First-principles data

Q: What does r2SCAN+D3 give for EuK2GeSe5 in #14?
A: The formation energy is -1.2 eV per atom.

Task: estimate the HSE06+D3 result for Ag3Ba4Ge20 in #223.
Answer: formation energy -0.3 eV per atom